CO on an amorphous SiO2 film surface with [OH] = 4.1 nm⁻², associative (non-dissociative) adsorption at 0.69 nm⁻²
functional: rev-vdW-DF2//r2SCAN+rVV10
remark: the same calculation in r2SCAN+rVV10 missed its lab check; one small patch, and a learned potential made the glass; the surface is metastable, as it has a lower form
adsorption energy (negative if bound): -0.31 eV

HNMe2 adsorbed on Si(111), with one H on each top Si atom, associative (non-dissociative) adsorption at 0.87 nm⁻²
functional: RPBE-D3//r2SCAN+rVV10
remark: not checked against measurements
adsorption energy (negative if bound): -0.25 eV

CH4 adsorbate on a Si/Ti-terminated (131) slab of C54-type TiSi2 (bulk axes a < b < c)
functional: RPBE//rev-vdW-DF2
remark: the same calculation in rev-vdW-DF2 missed its lab check
adsorption energy E_ads (negative = bound): -0.04 eV

EtCOOH adsorbed on bare Ru(0001), associative (non-dissociative) adsorption at 0.99 nm⁻²
functional: rev-vdW-DF2
remark: the same calculation in r2SCAN+rVV10 missed its lab check
adsorption energy (negative if bound): -0.99 eV

acetylacetone (enol) adsorbed on amorphous Al2O3 with 7.2 F per nm², associative (non-dissociative) adsorption at 0.90 nm⁻²
functional: r2SCAN+rVV10
remark: not checked against measurements; one small patch, and a learned potential made the glass; the surface is metastable, as it has a lower form
adsorption energy (negative if bound): -1.98 eV

acetic acid adsorbed on Si0.5Ge0.5(100)-(2×1), with one H on each dimer atom, associative (non-dissociative) adsorption at 0.82 nm⁻²
functional: r2SCAN+rVV10
remark: not checked against measurements; one random arrangement of the alloy; at best metastable, as a reacted form is lower in r2SCAN+rVV10
adsorption energy (negative if bound): -0.38 eV

Hf(NMe2)4 adsorbed on hydroxylated monoclinic HfO2(-111), with 2.3 terminal OH, 2.3 bridging OH and 2.3 H2O per nm², associative (non-dissociative) adsorption at 0.76 nm⁻²
functional: HSE06-D3//r2SCAN+rVV10
remark: not checked against measurements; at best metastable, as a reacted form is lower in r2SCAN+rVV10; a bond of the surface opens
adsorption energy (negative if bound): -1.81 eV

BF3 adsorbed on hydroxylated monoclinic ZrO2(-111) with 4.5 × 10¹⁴ bridging OH per cm², associative (non-dissociative) adsorption at 0.75 nm⁻²
functional: HSE06-D3//r2SCAN+rVV10
remark: not checked against measurements; a bond of the surface opens
adsorption energy (negative if bound): -2.19 eV

3-hexyne adsorbed on Mo(110), with half a layer of O in threefold hollows (2×1), associative (non-dissociative) adsorption at 0.89 nm⁻²
functional: r2SCAN+rVV10
remark: not checked against measurements; a bond of the surface opens
adsorption energy (negative if bound): -3.54 eV

CH3CHCHC(CH3)O adsorbed on Co/Si-terminated CoSi(100)
functional: RPBE//rev-vdW-DF2
remark: the same calculation in rev-vdW-DF2 missed its lab check
adsorption energy E_ads (negative = bound): -0.68 eV
energy of formation from CH4(g), H2O(g) and H2(g): 5.28 eV

NH3(ads) on Rh(111)
functional: optB88-vdW//rev-vdW-DF2
remark: the same calculation in rev-vdW-DF2 missed its lab check
adsorption energy E_ads (negative = bound): -1.13 eV

CF3CHO(ads) on Ir(111)
functional: rev-vdW-DF2
remark: this method missed its lab check
adsorption energy E_ads (negative = bound): -1.14 eV
formation energy (gas-phase reference states: H2O, CH4, HF, H2): 3.66 eV

CH3Cl* on Ni/Si-terminated NiSi(111)
functional: r2SCAN+rVV10//rev-vdW-DF2
remark: the same calculation in rev-vdW-DF2 missed its lab check
adsorption energy E_ads (negative = bound): -0.45 eV
energy of formation from CH4(g), HCl(g) and H2(g): 0.49 eV

Cu(hfac)(vtms) adsorbed on Al-terminated θ-CuAl2(001) precovered with 21.9 Cu per nm², 1.83 nm² cell, hfac: hexafluoroacetylacetonate, vtms: vinyltrimethylsilane, SiC5H12
functional: r2SCAN+rVV10//rev-vdW-DF2
remark: the same calculation in rev-vdW-DF2 missed its lab check on clean surfaces; the surface itself rearranges; the layer rearranges into a lower form than its reference; it may split as it lands; the layer is metastable
adsorption energy E_ads (negative = bound): -2.92 eV

O3/β-Si3N4(0001) adsorption system with site densities of 6.0 per nm² for NH2 and 6.0 per nm² for NH, associative (non-dissociative) adsorption at 0.67 nm⁻²
functional: r2SCAN+rVV10
remark: not checked against measurements; the gap nearly closes, so it's sensitive to the cell and method; at best metastable, as a reacted form is lower in r2SCAN+rVV10
adsorption energy (negative if bound): -0.62 eV